First-principles data

Formula & System & Method & Remark & Result \\
\hline
Ir(cod) adsorbed on Ir(100) & cod: 1,5-cyclooctadiene & r2SCAN+rVV10//rev-vdW-DF2 & the same calculation in rev-vdW-DF2 missed its lab check & formation energy (reference species: Ir(s), CH$_4$(g), H$_2$(g)) 6.38 eV \\
AlH(CH3) adsorbed on Al/Sc-terminated Al3Sc(111) precovered with 2.5 (MeCp) per nm² & 2.03 nm² surface supercell & rev-vdW-DF2 & this method missed its lab check on clean surfaces; the surface itself rearranges; may include a further rebuilding of the surface & reaction energy for formation from Al(s) and CH$_4$(g) -0.12 eV \\
atomic O adsorbed on Si-terminated MnP-type RhSi(011) (axes b < a < c) precovered with 15.2 Si per nm² & 1.58 nm² cell & rev-vdW-DF2 & this method missed its lab check on clean surfaces & ΔE$_f$ [H$_2$O(g)/H$_2$(g) reference] -1.21 eV; ΔΔE_ads vs. clean surface (positive = weaker binding) -1.35 eV \\
Ni(Me-amd) adsorbed on Al-terminated NiAl(100) & Me-amd: N,N'-dimethylacetamidinate & optB88-vdW//rev-vdW-DF2 & the same calculation in rev-vdW-DF2 missed its lab check & ΔE$_f$ [Ni(s), CH$_4$(g), NH$_3$(g), H$_2$(g) reference] 1.36 eV \\
cyclo-CH$_2$CH$_2$CHCHCH adsorbed on the Si/Ti-terminated Ti$_5$Si$_3$(0001) surface & - & rev-vdW-DF2 & this method missed its lab check; the program warned about an electronic state & ΔE$_f$ [CH$_4$(g)/H$_2$(g) reference] 3.30 eV \\
O vacancy near the SiO$_2$/strained-Si$_{0.5}$Ge$_{0.5}$(001) interface, strain set by Si & 2-coordinate site (bonded to Si) in a-SiO$_2$, 0.4 Å away from interface 1, electron chemical potential at the Si$_{0.5}$Ge$_{0.5}$ VBM, O$_2$ molecules as reservoir & DFT-r2SCAN & one site in one model; not checked against measurements & ΔH$_f$ (q = +2) 8.51 eV; ΔH$_f$ (q = +1) 8.15 eV; ΔH$_f$ (q = 0) 5.03 eV \\
SiH adsorbed on Si-terminated Mo3Si(110) precovered with 8.9 C per nm² & 1.35 nm² cell & optB88-vdW//rev-vdW-DF2 & the same calculation in rev-vdW-DF2 missed its lab check on clean surfaces; the surface itself rearranges; the layer rearranges into a higher form than its reference, and a lower one may exist; may include a further rebuilding of the surface & ΔE$_f$ [SiH$_4$(g)/H$_2$(g) reference] 0.08 eV \\
interstitial hydrogen near the Al$_2$O$_3$/Ge(001) heterointerface & 0.7 Å into the amorphous Al2O3 from interface 1, the upper (001) face of Ge against Al2O3, bonded to 1 O at charge +1, bonded to 1 O at charge -1, Fermi level at the VBM of Ge, against H2 molecules & DFT-r2SCAN & one site in one model; includes a wider rearrangement of the stack; the H stays a proton, with its electrons on the stack's own atoms; not checked against measurements & ΔH$_f$ (q = 0) 0.18 eV \\
SiHI2 adsorbed on Ni-terminated δ-Ni2Si(100) (axes b < a < c) precovered with 5.7 CO per nm² & 1.05 nm² cell & optB88-vdW//rev-vdW-DF2 & the same calculation in rev-vdW-DF2 missed its lab check on clean surfaces; the layer rearranges into a higher form than its reference, and a lower one may exist & reaction energy to form it from the gases HI, SiH$_4$ and H$_2$ -3.12 eV \\
Al-for-Si substitution in the near-interface region of SiO$_2$ on polar-oriented 4H-SiC & 3.2 Å into the 4H-SiC from interface 1, the Si face, (0001), of 4H-SiC against SiO2, at a site bonded to 4 C, Fermi level at the VBM of 4H-SiC, against fcc Al and Si & DFT-HSE06 & one site in one model; a hybrid's energy for a metal is a doubtful reference; not checked against measurements & ΔH$_f$ (q = -1) 2.15 eV \\
amorphous gallium zinc oxide (5:1 Ga:Zn) with one O replaced by N & relative to half a molecule each of N$_2$ and O$_2$, electron chemical potential at the CBM, O site originally bonded to Ga at 1.84, 1.88 and 1.90 Å & DFT-HSE06 & a learned potential made the glass; not checked against measurements, and a related check on crystals missed; one site in one model & charged-state formation energy (q = +1) 6.45 eV; charged-state formation energy (q = -1) 3.06 eV \\
adsorbed H atom on the Si-terminated NiSi$_2$(111) surface precovered with 8.7 Cl atoms/nm² & 1.15 nm² surface supercell & optB88-vdW//rev-vdW-DF2 & the same calculation in rev-vdW-DF2 missed its lab check on clean surfaces; the surface itself rearranges & formation energy referenced to gas-phase H$_2$ -0.06 eV; ΔΔE_ads vs. clean surface (positive = weaker binding) 0.24 eV \\
La replacing Si near the interface of an amorphous La$_2$O$_3$ layer on amorphous SiO$_2$ & 3.0 Å into the amorphous SiO2 from interface 1, at a site bonded to 4 O, Fermi level at the VBM of amorphous La2O3, against double hcp La and Si & DFT-r2SCAN & one site in one model; includes a wider rearrangement of the stack; not converged with the cell's size; not checked against measurements & ΔH$_f$ (q = -1) 0.38 eV \\
tmm adsorbed on Al-terminated Ni2Al3(10-11) & tmm: trimethylenemethane & rev-vdW-DF2 & this method missed its lab check & ΔE$_f$ [CH$_4$(g)/H$_2$(g) reference] 2.03 eV \\
cyclo[CH(SiCl2)CHCHCHCH] adsorbed on Si-terminated Mo5Si3(110) & - & RPBE//rev-vdW-DF2 & the same calculation in rev-vdW-DF2 missed its lab check & energy of formation from HCl(g), SiH$_4$(g), CH$_4$(g) and H$_2$(g) 4.62 eV \\
Ge on Si's site near the interface of SiO2 on Si0.75Ge0.25(110) strained to Si & 2.0 Å into the amorphous SiO2 from interface 1, at a site bonded to 4 O, Fermi level at the VBM of Si0.75Ge0.25, against Ge and Si & DFT-r2SCAN & one site in one model; not checked against measurements & ΔH$_f$ (q = 0) 3.55 eV \\